Calculated properties

1. bare Ru(0001), reaction HfCp(NMe2)3 → Hf(C5H5)(NMe2)2* + NMe2* (HfCp(NMe2)3 = (cyclopentadienyl)tris(dimethylamido)hafnium) at a full inhibitor layer of methanesulfonic acid (bound by MeSO3H → CH3SO3* + ½ H2; 5.7 per nm²), less one molecule per cell,, 1.57 nm² cell, gas at 10 Pa: transition-state theory on optB88-vdW//r2SCAN+rVV10 (remark: not checked against measurements; a structure isn't fully relaxed; from a constrained structure, not a true saddle; the inhibitors move aside, over an unknown barrier; with estimated vibrations) log10 of the rate constant of the reaction from the adsorbed state in s⁻¹ (250 °C) -25.5
2. short-circuited W(110)/Hf0.5Zr0.5O2(001)/W(110) capacitor with a polar Pca2_1 film, 8 cation planes thick, ordered alloy, bcc W strained to fit the film, abrupt single-domain model, polarization counted from cubic fluorite, with Ti in place of all the outermost cations at its top interface, at the bottom electrode: PBEsol on r2SCAN+rVV10 geometries (remark: the same calculation in r2SCAN+rVV10 missed its lab check; includes any change in the interface's bonding) change in the electron barrier on polarization switching (pointing away from the electrode minus toward it) -0.23 eV
3. wurtzite zinc oxide, Fe incorporated on the Zn sublattice (Fe(Zn)), RTA at 300 K, q = +1, S = 5/2, n_def = 1×10²⁰ cm⁻³, without phonon–carrier scattering: HSE06 (partly with r2SCAN force constants) + T-matrix and Boltzmann transport (remark: the same calculation in r2SCAN missed its lab check on dopants that give free carriers; the defect's scattering is probably a little low; leaves out scattering by the defect's spin or reorientation) phonon frequency (below which 50% of the heat is carried) 2.0 THz, phonon mean free path (below which 50% of the heat is carried) 170 nm
4. reaction MoBr4(g) + SiH4(g) → Mo(s) + SiBr4(g) + 2 H2(g): RPBE//rev-vdW-DF2 (remark: this method missed its lab check, putting depositions too far uphill) electronic reaction energy -1.59 eV, reaction free energy with each gas at 1 bar (200 °C) -1.92 eV, reaction free energy with each gas at 1 bar (300 °C) -1.98 eV, reaction free energy with each gas at 1 bar (400 °C) -2.04 eV
5. rutile titanium dioxide (#136), vacancy–vacancy complex (V(Ti)–V(O)), charge -2, atom: Ti with 5 O at 1.79 to 2.01 Å, 2.2 Å from the defect: HSE06 ΔSCF on r2SCAN geometries (remark: such values missed their lab check, which had only other elements) core-level Ti 2p binding-energy shift (relative to the perfect crystal) -0.44 eV
6. the reaction TiI4* → TiI3* + I* on Si-terminated C54-TiSi2(111) precovered with 17.6 Ti per nm², 1.36 nm² cell: optB88-vdW//rev-vdW-DF2 (remark: the same calculation in rev-vdW-DF2 missed its lab check on clean surfaces' barriers) energy of the transition state relative to the gas-phase reactant -6.28 eV
7. MgIn (P4/mmm), r2SCAN structure: r2SCAN+SOC + Boltzmann transport with a constant mean free path (remark: the same calculation in r2SCAN missed its lab check; the mean Hall coefficient's sign depends on the scattering that is assumed) ordinary weak-field Hall coefficient at 295 K (negative if electron-like) (field along a) -0.403 ×10⁻¹⁰ m³/C, ordinary weak-field Hall coefficient at 295 K (negative if electron-like) (field along c) 0.019 ×10⁻¹⁰ m³/C, ordinary weak-field Hall coefficient at 295 K (negative if electron-like) (averaged over directions) -0.262 ×10⁻¹⁰ m³/C
8. bare amorphous InGaZnO4, I atom (in H2ISi; bonded to Si) of reacted SiH2I2 (split into H2ISi (on O) and I (on Zn)), coverage 0.86 per nm²: HSE06 ΔSCF on r2SCAN+rVV10 geometries (remark: its lab check passed, but had no case like this; one small patch, and a learned potential made the glass; other products may be lower) core-level I 3d5/2 binding energy (from the vacuum level of the adsorbate-free surface, calibrated to one measured line) 625.94 eV